Relaxed structures from a DFT study of a Ga vacancy near the interface of Al2O3 on Ga-terminated GaAs(001)

They can include metastable forms and reference structures, such as a clean host or a free molecule. Learned potentials proposed many of the starting structures, and made any amorphous part.

A periodic cell (Al56As48Ga55H2O95, charge +1), relaxed in r2SCAN:
256
Lattice="11.3358 0 0 0 11.3358 0 -0.0466 0.1965 31.2178" pbc="T T T"
Ga 8.65 8.662 0.173
Ga 2.557 8.784 0.242
Ga 8.146 2.702 0.274
O 1.72 4.047 0.279
Ga 5.78 5.455 0.341
Ga 0.123 11.216 0.339
Ga 5.248 0.431 0.504
Ga 2.844 2.855 1.007
As 9.799 4.244 1.409
As 1.234 7.114 1.491
As 7.058 7.206 1.516
As 4.084 10.009 1.727
As 9.88 10.016 1.762
As 6.95 1.415 1.895
As 1.326 1.283 1.957
As 4.363 4.38 1.983
Ga 11.194 2.91 3.017
Ga 8.436 5.663 2.96
Ga 2.664 5.778 3.023
Ga 5.602 8.558 3.007
Ga 11.266 8.483 3.079
Ga 8.432 11.333 3.215
Ga 2.769 11.285 3.335
Ga 5.689 2.904 3.369
As 4.143 7.162 4.44
As 1.312 4.29 4.463
As 9.809 7.074 4.484
As 9.82 1.505 4.551
As 1.286 9.875 4.631
As 6.984 9.91 4.552
As 4.211 1.421 4.668
As 7.134 4.329 4.656
Ga 2.72 2.873 5.937
Ga 5.528 5.721 5.873
Ga 11.232 5.675 5.901
Ga 11.204 0.043 5.972
Ga 2.751 8.467 5.953
Ga 8.424 8.517 5.95
Ga 8.441 2.794 6.103
Ga 5.667 11.355 6.058
As 4.193 4.269 7.321
As 1.333 7.073 7.336
As 1.331 1.442 7.371
As 9.847 4.306 7.402
As 6.922 7.12 7.364
As 4.166 9.895 7.384
As 9.794 9.95 7.411
As 7.095 1.284 7.596
Ga 2.766 5.677 8.706
Ga 11.29 8.54 8.728
Ga 5.649 2.885 8.755
Ga 11.252 2.868 8.792
Ga 8.425 5.742 8.804
Ga 2.748 11.354 8.808
As 5.685 8.654 8.907
Ga 8.411 11.022 9.225
As 1.341 4.333 10.145
As 4.145 7.146 10.131
As 9.861 1.447 10.231
As 4.176 1.511 10.15
As 7.013 4.326 10.215
As 9.807 7.239 10.16
As 1.314 9.991 10.225
Ga 8.421 9.016 11.266
Ga 11.281 5.811 11.531
Ga 8.455 2.895 11.604
Ga 2.753 2.966 11.582
Ga 5.666 5.856 11.598
Ga 2.763 8.606 11.623
Ga -0.016 0.152 11.695
Ga 5.47 0.319 11.796
As 7.06 7.465 12.844
As 4.178 4.408 12.916
As 9.909 4.36 12.909
As 1.345 7.146 13.02
As 4.255 10.016 13.024
As 9.884 10.018 13.018
As 7.059 1.52 13.126
As 1.414 1.585 13.067
Ga 8.504 5.904 14.126
Ga 2.902 0.208 14.444
Ga 5.505 3.031 14.406
Ga 11.291 3.036 14.444
Ga 2.801 5.738 14.435
Ga -0.021 8.617 14.465
Ga 8.479 11.328 14.514
Ga 5.614 8.62 14.553
As 7.037 4.553 15.503
As 9.886 1.544 15.796
As 9.847 7.086 15.793
As 1.591 9.998 15.755
As 1.385 4.355 15.947
As 4.032 7.245 15.853
As 4.152 1.69 15.969
As 7.104 9.985 16.078
Ga 8.233 2.977 16.857
Ga 0.237 0.227 16.962
Ga 5.637 5.865 17.006
Ga 5.836 0.437 17.215
Ga 0.177 6.009 17.312
Ga 8.223 8.047 17.338
Ga 2.393 2.75 17.601
Ga 2.652 8.626 17.689
O 7.01 1.838 17.836
O 6.678 7.189 17.934
O 0.912 7.713 17.883
H 5.06 4.777 17.969
O 1.309 1.261 18.171
O 8.705 3.753 18.433
O 11.185 10.431 18.406
O 4.32 8.415 18.622
O 4.796 11.273 18.669
O 9.436 8.021 18.849
Al 11.11 8.726 18.807
O 11.262 5.111 18.908
O 2.85 3.91 18.985
O 2.336 10.004 19.201
Al 7.549 2.459 19.469
Al 5.823 7.631 19.528
Al 1.128 11.312 19.549
Al 10.035 3.899 19.66
Al 4.046 9.769 19.781
Al 5.21 0.819 20.103
O 6.388 3.796 20.06
Al 4.39 4.065 20.089
Al 1.388 4.774 20.123
O 4.912 6.066 20.198
O 6.927 0.78 20.282
O 9.146 2.317 20.26
O 0.352 3.189 20.326
O 1.881 6.621 20.275
O 7.342 6.92 20.39
O 6.077 9.328 20.403
Al 8.882 7.702 20.576
O -0.015 8.617 20.582
O 4.353 2.255 20.7
Al 7.238 5.208 20.802
O 10.898 11.297 20.757
O 9.05 4.919 20.854
O 1.86 0.9 20.989
Al 3.466 6.712 21.033
O 3.849 8.46 21.147
O 8.739 9.383 21.101
Al 7.331 10.519 21.185
O 4.287 11.037 21.171
Al 9.735 1.145 21.332
O 3.072 4.668 21.268
Al 0.572 7.089 21.408
O 0.311 5.304 21.647
Al 10.405 9.821 21.587
Al 0.898 2.227 21.655
Al 3.387 1.201 21.827
O 9.89 7.145 22.043
O 8.563 0.264 22.211
Al 5.019 9.285 22.254
Al 9.993 5.265 22.391
O 6.752 5.21 22.517
O 10.763 1.868 22.599
O 2.167 2.743 22.812
O 6.47 10.339 22.826
O 3.544 6.566 22.905
Al 2.97 4.486 23.028
O 1.049 7.689 23.02
O 6.037 7.877 23.027
O 6.667 2.109 23.26
O 9.014 3.857 23.308
Al 5.385 6.191 23.323
O 10.751 9.7 23.32
O 3.982 0.849 23.462
Al 7.223 3.797 23.504
O 4.621 4.377 23.612
O 3.72 9.409 23.602
Al 7.657 0.346 23.748
Al 10.647 7.621 23.828
Al 2.644 7.921 23.801
Al 9.836 2.458 23.995
O 10.631 5.824 24.027
Al 7.141 8.85 24.09
O 1.483 0.69 24.28
Al 5.333 1.615 24.28
Al 0.373 10.669 24.48
Al 3.072 10.895 24.463
Al 1.535 2.571 24.615
O 2.025 4.44 24.559
O 8.245 10.186 24.559
O 8.764 7.803 24.684
O 8.759 1.392 24.837
O 11.153 3.083 24.955
O 1.756 9.688 25.023
O 5.287 6.285 25.078
O 6.419 0.491 25.213
O 6.805 4.208 25.154
Al 4.992 4.453 25.402
Al 10.861 4.801 25.402
O 4.671 2.645 25.52
O 2.32 7.179 25.474
Al 9.47 9.378 25.512
O 11.011 8.168 25.573
O 6.108 8.948 25.622
O 10.6 10.771 25.835
O 3.98 11.39 25.945
Al 2.237 5.456 26.021
Al 1.326 8.457 26.236
O 9.381 5.118 26.337
Al 5.843 7.327 26.348
Al 7.786 1.143 26.42
O 2.021 2.3 26.382
Al 5.638 10.514 26.374
Al 8.953 7.085 26.507
Al 3.698 1.727 26.612
Al 7.591 4.559 26.711
O 3.747 4.859 26.654
O 0.617 5.226 26.743
O 7.329 6.494 26.821
O 7.917 2.773 27.047
O 8.865 8.899 27.105
O 4.607 7.215 27.6
Al 10.532 11.076 27.564
O 6.666 11.482 27.622
O 9.064 0.668 27.811
Al 0.857 2.285 27.781
O 6.048 4.514 27.81
O 2.077 9 27.765
O 4.819 9.82 27.852
O 0.694 0.54 28.034
O 10.669 3.147 27.996
O 9.941 6.901 28.002
Al 10.399 5.157 28.106
O 4.34 1.666 28.231
Al 4.505 5.517 28.274
Al 9.008 2.64 28.438
Al 3.736 8.521 28.4
O 10.996 9.686 28.526
O 8.631 4.497 28.771
Al 9.647 8.529 28.772
Al 4.828 11.3 28.773
Al 1.415 10.335 28.927
O 1.848 2.812 29.14
O 3.046 5.338 29.154
Al 7.684 11.433 29.224
Al 6.951 4.839 29.302
O 3.017 11.266 29.302
Al 3.126 1.693 29.546
O 0.097 5.322 29.599
O 8.412 9.815 29.729
Al 1.711 4.545 29.819
O 5.687 6.015 29.753
O 8.28 1.823 29.889
O 3.502 8.447 30.081
O 5.998 11.426 30.099
H 10.765 0.939 30.439
O 9.771 7.694 30.482
O 1.165 10.114 30.718
O 6.89 4.184 30.935
O 3.919 1.929 31.08
Ga 10.837 6.227 31.148

A periodic cell (Al56As48Ga55H2O95, net moment 1 μB), relaxed in r2SCAN:
256
Lattice="11.3358 0 0 0 11.3358 0 -0.0466 0.1965 31.2178" pbc="T T T"
Ga 8.65 8.687 0.171
Ga 2.557 8.803 0.243
Ga 8.148 2.728 0.275
O 1.719 4.067 0.266
Ga 5.776 5.482 0.337
Ga 0.118 11.236 0.328
Ga 5.253 0.454 0.506
Ga 2.845 2.88 1
As 9.797 4.275 1.401
As 1.234 7.136 1.489
As 7.044 7.249 1.495
As 4.083 10.034 1.718
As 9.881 10.043 1.758
As 1.319 1.311 1.936
As 6.951 1.444 1.895
As 4.355 4.413 1.975
Ga 8.432 5.721 2.932
Ga 11.197 2.942 3.012
Ga 2.66 5.807 3.037
Ga 5.591 8.585 3.016
Ga 11.272 8.514 3.081
Ga 8.44 0.032 3.22
Ga 2.762 11.317 3.317
Ga 5.685 2.94 3.364
As 9.833 1.549 4.545
As 1.304 4.322 4.47
As 9.813 7.102 4.473
As 4.126 7.193 4.457
As 6.984 9.938 4.541
As 4.185 1.464 4.643
As 7.121 4.414 4.604
As 1.299 9.906 4.622
Ga 11.232 5.717 5.922
Ga 5.517 5.753 5.893
Ga 8.427 8.541 5.942
Ga 5.64 0.055 6.016
Ga 11.225 0.076 5.97
Ga 2.708 2.904 5.955
Ga 8.455 2.924 6.028
Ga 2.738 8.502 5.985
As 4.165 4.307 7.342
As 1.345 1.461 7.397
As 7.045 1.473 7.419
As 9.85 4.354 7.424
As 1.292 7.127 7.381
As 6.933 7.144 7.36
As 4.176 9.931 7.385
As 9.791 9.995 7.379
Ga 2.745 5.718 8.737
Ga 5.585 2.88 8.786
Ga 11.254 2.892 8.813
Ga 8.412 5.78 8.846
Ga 11.222 8.594 8.794
Ga 2.807 0.067 8.854
As 5.733 8.712 8.898
Ga 8.301 11.274 8.941
As 4.171 7.177 10.133
As 9.833 1.448 10.205
As 1.364 4.324 10.175
As 7.008 4.31 10.218
As 9.677 7.351 10.242
As 1.343 9.993 10.231
As 4.371 1.335 10.25
Ga 11.24 5.836 11.529
Ga 6.084 11.069 11.545
Ga 2.825 2.849 11.552
Ga 8.427 2.853 11.635
Ga 5.634 5.808 11.601
Ga 8.11 9.005 11.578
Ga 11.279 0.106 11.663
Ga 2.806 8.62 11.665
As 9.904 4.334 12.904
As 4.157 4.353 12.917
As 1.401 1.534 13.036
As 1.344 7.137 13.015
As 6.976 7.308 13.018
As 4.334 10.034 13
As 9.857 10 13.049
As 7.03 1.43 13.096
Ga 8.501 5.801 14.203
Ga 2.93 0.168 14.396
Ga 5.504 2.943 14.361
Ga 11.296 2.998 14.419
Ga 2.776 5.695 14.425
Ga -0.022 8.597 14.468
Ga 8.48 11.354 14.531
Ga 5.521 8.585 14.604
As 7.008 4.455 15.529
As 1.613 9.973 15.744
As 9.909 1.526 15.822
As 9.841 7.06 15.805
As 1.366 4.321 15.945
As 3.995 7.162 15.906
As 4.142 1.653 15.964
As 7.091 9.959 16.076
Ga 8.232 2.922 16.877
Ga 0.262 0.201 16.956
Ga 5.637 5.799 17.031
Ga 5.829 0.403 17.213
Ga 0.165 5.985 17.31
Ga 8.208 8.035 17.332
Ga 2.399 2.728 17.589
Ga 2.655 8.575 17.67
O 7.002 1.798 17.868
O 6.677 7.146 17.939
O 0.906 7.686 17.892
H 5.075 4.722 18.032
O 1.32 1.241 18.182
O 8.696 3.725 18.45
O 11.187 10.416 18.408
O 4.327 8.396 18.633
O 4.793 11.24 18.678
Al 11.11 8.71 18.8
O 11.257 5.092 18.915
O 9.432 8.014 18.852
O 2.836 3.894 18.988
O 2.328 9.982 19.208
Al 7.547 2.444 19.485
Al 5.827 7.617 19.524
Al 1.131 11.294 19.546
Al 10.031 3.883 19.666
Al 4.031 9.753 19.776
Al 5.213 0.796 20.098
O 6.392 3.781 20.083
Al 4.391 4.052 20.073
Al 1.389 4.756 20.114
O 4.922 6.061 20.207
O 6.926 0.762 20.306
O 9.141 2.309 20.287
O 0.346 3.174 20.338
O 1.885 6.604 20.273
O 7.347 6.913 20.396
O 6.078 9.309 20.427
Al 8.885 7.695 20.573
O -0.015 8.603 20.58
O 4.354 2.236 20.688
Al 7.239 5.201 20.805
O 10.899 11.285 20.762
O 9.051 4.912 20.86
O 1.861 0.884 21
Al 3.47 6.701 21.03
O 8.741 9.373 21.11
O 3.835 8.451 21.156
Al 7.335 10.507 21.194
O 4.29 11.019 21.177
Al 9.74 1.131 21.342
O 3.084 4.656 21.265
Al 0.579 7.078 21.403
Al 10.411 9.807 21.585
Al 0.902 2.213 21.66
O 0.317 5.295 21.651
Al 3.394 1.185 21.818
O 9.892 7.139 22.046
O 8.567 0.254 22.223
Al 5.021 9.281 22.24
Al 9.998 5.263 22.39
O 6.759 5.211 22.524
O 10.769 1.851 22.612
O 2.165 2.744 22.815
O 6.472 10.333 22.837
O 3.545 6.554 22.906
Al 2.975 4.484 23.024
O 1.053 7.686 23.015
O 6.035 7.875 23.03
O 6.672 2.111 23.263
O 9.021 3.855 23.314
Al 5.388 6.188 23.32
O 10.752 9.694 23.321
O 3.985 0.85 23.461
Al 7.23 3.797 23.507
O 4.625 4.371 23.614
O 3.723 9.407 23.602
Al 7.658 0.348 23.753
Al 10.65 7.621 23.823
Al 2.649 7.918 23.79
Al 9.841 2.455 23.998
O 10.635 5.825 24.028
Al 7.134 8.86 24.085
O 1.486 0.692 24.282
Al 5.334 1.62 24.277
Al 0.375 10.672 24.475
Al 3.075 10.895 24.46
Al 1.537 2.574 24.612
O 2.027 4.442 24.557
O 8.243 10.189 24.567
O 8.766 7.807 24.684
O 8.759 1.394 24.841
O 11.156 3.084 24.96
O 1.757 9.692 25.02
O 5.289 6.285 25.076
O 6.417 0.496 25.214
O 6.809 4.21 25.157
Al 4.996 4.454 25.403
Al 10.862 4.803 25.401
O 4.674 2.646 25.521
O 2.323 7.182 25.469
Al 9.474 9.381 25.508
O 11.014 8.17 25.571
O 6.106 8.954 25.622
O 10.602 10.776 25.83
O 3.98 11.392 25.945
Al 2.239 5.46 26.016
Al 1.329 8.461 26.231
O 9.383 5.125 26.334
Al 5.843 7.332 26.343
Al 7.787 1.148 26.421
O 2.023 2.304 26.379
Al 5.64 10.52 26.375
Al 8.953 7.093 26.503
Al 3.698 1.729 26.61
Al 7.594 4.565 26.714
O 3.748 4.862 26.65
O 0.62 5.231 26.74
O 7.329 6.501 26.819
O 7.917 2.778 27.046
O 8.866 8.906 27.101
O 4.605 7.225 27.592
Al 10.532 11.083 27.559
O 6.669 11.49 27.62
O 9.067 0.678 27.808
Al 0.857 2.294 27.777
O 6.045 4.521 27.805
O 2.079 9.009 27.759
O 4.822 9.829 27.855
O 0.694 0.549 28.026
O 10.668 3.156 27.994
O 9.939 6.911 27.998
Al 10.398 5.169 28.103
O 4.342 1.674 28.228
Al 4.502 5.528 28.268
Al 9.007 2.65 28.437
Al 3.736 8.53 28.397
O 10.998 9.693 28.518
O 8.624 4.508 28.76
Al 9.647 8.54 28.77
Al 4.827 11.309 28.777
Al 1.415 10.344 28.924
O 1.849 2.826 29.132
O 3.036 5.359 29.138
Al 7.684 11.448 29.225
Al 6.946 4.852 29.298
O 3.016 11.28 29.298
Al 3.126 1.707 29.544
O 0.094 5.337 29.591
O 5.679 6.027 29.743
O 8.415 9.833 29.721
Al 1.707 4.562 29.808
O 8.277 1.839 29.886
O 3.497 8.462 30.076
O 6 11.441 30.096
H 10.761 0.942 30.413
O 9.768 7.713 30.476
O 1.163 10.129 30.711
O 6.887 4.205 30.931
O 3.925 1.952 31.072
Ga 10.839 6.245 31.147

A periodic cell (Al56As48Ga55H2O95, charge -4, net moment 1 μB), relaxed in r2SCAN:
256
Lattice="11.3358 0 0 0 11.3358 0 -0.0466 0.1965 31.2178" pbc="T T T"
O 1.772 4.115 0.231
Ga 8.654 8.707 0.194
Ga 8.165 2.753 0.299
Ga 2.565 8.842 0.269
Ga 0.116 11.273 0.345
Ga 5.797 5.506 0.372
Ga 5.261 0.483 0.527
Ga 2.867 2.933 1.02
As 9.819 4.296 1.396
As 1.27 7.161 1.487
As 7.064 7.27 1.509
As 4.099 10.066 1.728
As 9.884 10.07 1.755
As 1.338 1.35 1.923
As 6.967 1.456 1.892
As 4.375 4.455 1.998
Ga 11.219 2.966 3.043
Ga 8.47 5.734 2.969
Ga 2.718 5.88 3.107
Ga 11.301 8.542 3.083
Ga 5.607 8.612 3.067
Ga 2.776 0.026 3.338
Ga 8.429 0.026 3.254
Ga 5.703 2.961 3.379
As 9.839 1.555 4.528
As 1.338 4.361 4.464
As 9.862 7.128 4.456
As 4.179 7.245 4.526
As 4.21 1.505 4.64
As 7.14 4.428 4.596
As 1.324 9.92 4.606
As 6.993 9.95 4.583
Ga 11.287 5.762 5.944
Ga 11.249 0.083 5.956
Ga 8.467 2.935 6.023
Ga 2.757 2.964 5.971
Ga 5.689 5.864 6
Ga 8.393 8.446 5.989
Ga 2.843 8.668 6.073
Ga 5.535 11.346 6.086
As 1.345 1.506 7.348
As 4.2 4.395 7.335
As 9.822 9.983 7.327
As 7.035 1.487 7.381
As 9.889 4.352 7.388
As 1.385 7.161 7.369
As 6.893 7.322 7.509
As 4.325 9.86 7.557
Ga 8.376 5.806 8.689
Ga 2.818 11.367 8.697
Ga 5.594 2.935 8.762
Ga 11.278 2.907 8.789
Ga 11.28 8.599 8.763
Ga 8.385 11.332 8.843
Ga 2.865 5.838 8.857
As 4.359 7.365 10.026
As 6.88 9.835 10.012
As 1.383 4.341 10.137
As 4.199 1.468 10.16
As 9.857 1.461 10.173
As 7.013 4.365 10.176
As 9.828 7.178 10.154
As 1.379 10.005 10.195
Ga 2.763 2.889 11.534
Ga 11.287 5.767 11.52
Ga 5.532 5.854 11.509
Ga 2.848 8.512 11.55
Ga 8.386 8.672 11.512
Ga 5.718 11.35 11.498
Ga 11.288 0.074 11.615
Ga 8.393 2.868 11.554
As 4.164 4.331 12.903
As 9.881 4.3 12.897
As 1.374 1.515 13.034
As 6.997 1.463 13.035
As 1.341 7.147 12.996
As 7.004 7.235 12.985
As 4.252 10.024 12.982
As 9.871 9.961 13.025
Ga 8.487 5.764 14.217
Ga 5.486 2.913 14.346
Ga 2.722 5.64 14.347
Ga 2.908 0.143 14.392
Ga 11.263 2.968 14.408
Ga 8.403 11.312 14.432
Ga -0.022 8.577 14.454
Ga 5.603 8.634 14.496
As 7.002 4.399 15.557
As 4.099 7.067 15.748
As 9.868 1.45 15.781
As 9.836 7.05 15.808
As 1.602 9.953 15.775
As 1.342 4.307 15.94
As 4.098 1.655 15.967
As 7.084 9.965 16.063
Ga 8.205 2.836 16.872
Ga 0.203 0.147 16.987
Ga 5.657 5.754 17.047
Ga 5.761 0.373 17.147
Ga 0.134 5.962 17.274
Ga 8.235 8.037 17.379
Ga 2.762 8.32 17.379
Ga 2.331 2.703 17.607
O 6.937 1.768 17.905
O 0.991 7.618 17.889
O 6.647 7.127 17.963
H 4.993 4.732 18.083
O 1.177 1.251 18.242
O 11.094 10.386 18.443
O 8.668 3.661 18.457
O 4.234 8.374 18.63
O 4.739 11.152 18.641
Al 11.235 8.682 18.819
O 11.218 5.073 18.911
O 9.562 7.913 18.895
O 2.749 3.892 19.058
O 2.166 10.041 19.391
Al 7.512 2.439 19.491
Al 5.826 7.644 19.522
Al 1.03 11.342 19.592
Al 9.98 3.886 19.676
Al 3.832 9.717 19.742
Al 5.21 0.706 20.028
O 6.361 3.78 20.109
Al 4.368 3.99 20.056
Al 1.333 4.749 20.074
O 4.99 6.11 20.248
O 6.91 0.717 20.314
O 1.895 6.557 20.303
O 9.078 2.333 20.359
O 0.28 3.18 20.383
O 7.372 6.944 20.403
O 6.092 9.28 20.473
O 4.353 2.165 20.62
Al 8.928 7.681 20.56
O 0.031 8.599 20.626
Al 7.174 5.244 20.798
O 10.869 11.311 20.795
O 9.015 4.936 20.869
Al 3.494 6.661 21.035
O 1.823 0.938 21.066
O 8.762 9.369 21.104
O 3.795 8.431 21.159
Al 7.344 10.485 21.195
O 4.278 10.97 21.163
O 3.196 4.665 21.313
Al 9.717 1.152 21.379
Al 0.605 7.076 21.426
Al 10.426 9.801 21.576
Al 0.884 2.267 21.716
O 0.306 5.301 21.667
Al 3.413 1.126 21.756
O 9.892 7.152 22.074
O 8.55 0.253 22.24
Al 5.012 9.293 22.179
Al 9.979 5.283 22.388
O 6.74 5.238 22.537
O 10.749 1.858 22.657
O 6.464 10.339 22.845
O 2.1 2.848 22.873
O 3.538 6.563 22.939
O 1.054 7.689 23.045
O 6.01 7.894 23.045
Al 2.978 4.525 23.061
O 6.661 2.148 23.264
O 9.011 3.883 23.328
Al 5.379 6.209 23.34
O 10.747 9.714 23.325
O 3.969 0.895 23.431
Al 7.221 3.831 23.513
O 3.713 9.442 23.585
O 4.624 4.388 23.669
Al 7.635 0.37 23.752
Al 10.64 7.636 23.823
Al 2.655 7.946 23.792
Al 9.827 2.49 24.024
O 10.627 5.842 24.036
Al 7.102 8.903 24.077
O 1.483 0.731 24.293
Al 5.313 1.664 24.266
Al 3.066 10.929 24.441
Al 0.368 10.71 24.462
Al 1.525 2.629 24.631
O 2.014 4.509 24.603
O 8.223 10.22 24.583
O 8.762 7.837 24.685
O 8.744 1.417 24.843
O 11.141 3.116 24.991
O 1.747 9.726 25.011
O 5.301 6.313 25.098
O 6.394 0.53 25.199
O 6.826 4.244 25.171
Al 5.017 4.48 25.443
Al 10.878 4.842 25.415
O 4.68 2.668 25.544
O 2.334 7.229 25.493
Al 9.467 9.409 25.499
O 11.008 8.19 25.574
O 6.093 8.992 25.629
O 10.6 10.802 25.82
O 3.965 11.424 25.926
Al 2.244 5.511 26.06
Al 1.32 8.503 26.229
O 9.39 5.162 26.337
Al 7.786 1.168 26.419
O 2.02 2.34 26.385
Al 5.855 7.369 26.35
Al 5.633 10.565 26.379
Al 8.96 7.131 26.505
Al 3.689 1.748 26.615
Al 7.611 4.597 26.736
O 3.756 4.895 26.665
O 0.616 5.276 26.764
O 7.338 6.54 26.83
O 7.91 2.8 27.039
O 8.867 8.941 27.096
O 4.619 7.273 27.597
Al 10.533 11.112 27.551
O 6.699 11.503 27.595
O 9.084 0.722 27.787
Al 0.849 2.328 27.783
O 6.033 4.555 27.79
O 2.07 9.051 27.753
O 4.798 9.88 27.846
O 0.693 0.582 28.015
O 10.659 3.187 27.997
O 9.933 6.949 28.001
Al 10.386 5.208 28.114
O 4.333 1.688 28.23
Al 4.491 5.579 28.279
Al 9 2.661 28.432
Al 3.723 8.565 28.39
O 10.995 9.723 28.506
O 8.594 4.539 28.721
Al 9.635 8.579 28.787
Al 4.773 11.322 28.817
Al 1.4 10.371 28.944
O 1.862 2.885 29.107
O 2.96 5.484 29.054
Al 7.668 11.47 29.231
Al 6.919 4.857 29.303
O 2.982 11.331 29.308
Al 3.118 1.758 29.56
O 0.073 5.364 29.593
O 8.41 9.86 29.706
Al 1.698 4.627 29.789
O 5.636 6.012 29.75
O 8.261 1.857 29.867
O 3.498 8.549 30.063
O 5.989 11.459 30.083
H 10.783 0.958 30.391
O 9.773 7.749 30.469
O 1.152 10.15 30.713
O 6.898 4.221 30.925
O 3.949 2.002 31.059
Ga 10.85 6.283 31.18
